Task: estimate the r2SCAN+rVV10 result for PtSeS (space group P2_1/m, monoclinic).
Answer: mean on-site interatomic force constant (IFC) for Pt 317 N/m, mean on-site interatomic force constant (IFC) for Se 172 N/m and mean on-site interatomic force constant (IFC) for S 166 N/m

Task: estimate the r2SCAN meta-GGA result for W2LuCsO8 (space group P2/c, monoclinic).
Answer: mean on-site interatomic force constant (IFC) for Cs 33 N/m, mean on-site interatomic force constant (IFC) for Lu 222 N/m, mean on-site interatomic force constant (IFC) for W 862 N/m and mean on-site interatomic force constant (IFC) for O 265 N/m

Q: What does r2SCAN+U give for crednerite MnCuO2?
A: The mean on-site interatomic force constant (IFC) for Cu is 174 N/m, the mean on-site interatomic force constant (IFC) for Mn is 303 N/m and the mean on-site interatomic force constant (IFC) for O is 227 N/m.

Q: What does r2SCAN+rVV10 give for 1T-TiTe2?
A: The mean on-site interatomic force constant (IFC) for Ti is 101 N/m and the mean on-site interatomic force constant (IFC) for Te is 100 N/m.

Task: estimate the r2SCAN meta-GGA result for CsLi2BS3 (space group Pnma).
Answer: mean on-site interatomic force constant (IFC) for Cs 20 N/m, mean on-site interatomic force constant (IFC) for Li 50 N/m, mean on-site interatomic force constant (IFC) for B 295 N/m and mean on-site interatomic force constant (IFC) for S 154 N/m

Q: What does r2SCAN meta-GGA give for Sr3CaCu2O6 (space group Cm)?
A: The mean on-site interatomic force constant (IFC) for Sr is 138 N/m, the mean on-site interatomic force constant (IFC) for Ca is 105 N/m, the mean on-site interatomic force constant (IFC) for Cu is 234 N/m and the mean on-site interatomic force constant (IFC) for O is 134 N/m.

Task: estimate the r2SCAN meta-GGA result for reedmergnerite (NaSi3BO8).
Answer: mean on-site interatomic force constant (IFC) for Na 45 N/m, mean on-site interatomic force constant (IFC) for Si 780 N/m, mean on-site interatomic force constant (IFC) for B 484 N/m and mean on-site interatomic force constant (IFC) for O 402 N/m

Task: estimate the r2SCAN meta-GGA result for ZrBa3F10 (space group Cmcm, orthorhombic).
Answer: mean on-site interatomic force constant (IFC) for Ba 107 N/m, mean on-site interatomic force constant (IFC) for Zr 444 N/m and mean on-site interatomic force constant (IFC) for F 93 N/m

Task: estimate the r2SCAN+rVV10 result for InBr3 (space group C2/m, monoclinic).
Answer: mean on-site interatomic force constant (IFC) for In 131 N/m and mean on-site interatomic force constant (IFC) for Br 71 N/m

Task: estimate the r2SCAN+U+rVV10 result for VOCl (space group Pmmn).
Answer: mean on-site interatomic force constant (IFC) for V 276 N/m, mean on-site interatomic force constant (IFC) for O 220 N/m and mean on-site interatomic force constant (IFC) for Cl 98 N/m

Q: What does r2SCAN meta-GGA give for Cr4CuAgSe8 (space group F-43m, cubic)?
A: The mean on-site interatomic force constant (IFC) for Ag is 93 N/m, the mean on-site interatomic force constant (IFC) for Cu is 72 N/m, the mean on-site interatomic force constant (IFC) for Cr is 139 N/m and the mean on-site interatomic force constant (IFC) for Se is 125 N/m.

Task: estimate the r2SCAN+rVV10 result for BiCs3Se3 (space group P2_13, cubic).
Answer: mean on-site interatomic force constant (IFC) for Cs 28 N/m, mean on-site interatomic force constant (IFC) for Bi 137 N/m and mean on-site interatomic force constant (IFC) for Se 65 N/m

Task: estimate the r2SCAN meta-GGA result for Ba3ZnO4 (space group R-3c).
Answer: mean on-site interatomic force constant (IFC) for Ba 93 N/m, mean on-site interatomic force constant (IFC) for Zn 210 N/m and mean on-site interatomic force constant (IFC) for O 105 N/m

Task: estimate the r2SCAN meta-GGA result for AuKO (space group I4/mmm, tetragonal).
Answer: mean on-site interatomic force constant (IFC) for K 43 N/m, mean on-site interatomic force constant (IFC) for Au 202 N/m and mean on-site interatomic force constant (IFC) for O 184 N/m

Task: estimate the r2SCAN+rVV10 result for chloromagnesite (MgCl2).
Answer: mean on-site interatomic force constant (IFC) for Mg 99 N/m and mean on-site interatomic force constant (IFC) for Cl 80 N/m

Task: estimate the r2SCAN meta-GGA result for Ni7Pt (space group Fm-3m).
Answer: mean on-site interatomic force constant (IFC) for Ni 149 N/m and mean on-site interatomic force constant (IFC) for Pt 268 N/m